Calculated properties

rhombohedral InGaZnO4 (R3m) with Ge substituting for 11.1% of the Zn (1.4×10²¹ dopants per cm³), crystal with Ga and Zn in separate layers, periodic array of neutral dopants, at the undoped r2SCAN lattice, a competing form, site symmetry 1 by r²SCAN (remark: not checked against measurements) → energy relative to the preferred form with site symmetry m 0.32 eV, average bond length around Ge 2.097 angstrom, length of the shortest bond to germanium 1.966 angstrom, largest first-shell Ge–neighbor separation 2.488 angstrom, Ge offset from the regular lattice position 0.15 angstrom
non-crystalline In–Ga–Zn oxide with [In]:[Ga]:[Zn] = 1:4:1, Ga atom (with a share of the trapped electrons; neighbours O at 1.85, 1.87 and 1.92 Å; nearest metal In at 2.67 Å; 1.46 Å from the defect) at an O vacancy holding one H (charge -1; as H on metal; the missing O was bonded to 1 In, 1 Ga and 1 Zn; nearest metals Ga at 1.5 Å, In at 1.8 Å, Zn at 2.3 Å, In at 3.4 Å and Ga at 3.6 Å) by LAK ΔSCF on r2SCAN geometries (remark: not checked against measurements; a learned potential made the glass; metals trap two of the electrons, and in HSE06 such forms are almost never as stable as charge +1; without the cell's charged background, about 0.2 eV higher per unit of positive charge) → EB(Ga 2p) − ⟨EB(Ga 2p, defect-free film)⟩ -0.87 eV
second intermediate state on the reaction path for Ga–As bond rupture by HF in water-solvated Ga(OH)2(H2O)-AsH2 (cluster model for GaAs), 1 further explicit water, etchant at 1 mol/L, a path on which the metal first binds the new group; at this point: with the bond whole and a new group other than water on the metal by ωB97M-V/SMD//B3LYP-D4 → bond order (Wiberg) of the Ga–As linkage to the departing fragment 0.68, intrinsic atomic orbital (IAO) charge on the Ga center 1.25 e, IAO partial charge of the leaving arsenic atom 0.39 e, Wiberg bond index (WBI) for the new Ga-F bond 0.57
bare Ru(0001) surface, band of the Ru-O stretch of O bonded to C and Ru (2 modes per cell) at the reacting site before the step W(CO)5* → W(CO)4* + CO* (earlier: W(CO)6 dissociates at its bond to CO), lateral cell size 1.0 nm² by GGA-PBEsol (remark: not checked against measurements) → infrared intensity per cell for polarization perpendicular to the surface 0.3 km/mol